First-principles data

Calculations on orthorhombic Ti3W2Zn (Cmmm) with r2SCAN meta-GGA yield a density of 10.14 g/cm³, a mean distance to the nearest neighbour of 2.681 Å, a lattice constant a of 4.497 Å, a lattice constant b of 13.06 Å, a lattice constant c of 3.216 Å and a mean distance from the W site to its 14 nearest neighbours of 2.911 Å.